- FeKMo₂O₈ (P3̄m1), neutral V_O center (1-fold site), 36-atom cell, μ_i = μ_i(pure element): r²SCAN+rVV10 formation energy 4.55 eV
- AsGa₂InN₂ (P3m1), neutral N_As center (site 1 of 2), 48-atom cell, μ_i = μ_i(pure element): vdW-DF3-opt2 (remark: doubtful: it includes the strain energy of another functional's geometry) formation energy -0.93 eV
- As₃GaIn₆P₄ (P1), neutral V_In center (site 1 of 6), 28-atom cell, μ_i = μ_i(pure element): LDA (remark: doubtful: it includes the strain energy of another functional's geometry) formation energy 3.48 eV
- Pt₄Si₃Sr₂ (C2), neutral Pt_Si center (4-fold site), 36-atom cell, μ_i = μ_i(pure element): SevenNet-l3i5 (machine-learned potential) formation energy 1.39 eV
- In₂Pd₅Sc (I4/mmm), neutral Nᵢ center, 32-atom cell, μ_i = μ_i(pure element): LDA (remark: doubtful: it includes the strain energy of another functional's geometry) formation energy -0.24 eV
- Hf₂S₁₀Sn₂Zr (Cm), neutral Zr_Sn center (site 2 of 2), 30-atom cell, μ_i = μ_i(pure element): SevenNet-0+D3(BJ) (machine-learned potential) formation energy -3.18 eV
- AsP₂Sb₃Sc₆ (C2/m), neutral Sb_P center, 36-atom cell, μ_i = μ_i(pure element): PBEsol formation energy 1.38 eV
- cesium strontium fluoride (P4/mbm), neutral V_Sr center, 30-atom cell, μ_i = μ_i(pure element): r²SCAN+D4 (remark: doubtful: it includes the strain energy of another functional's geometry) formation energy 14.23 eV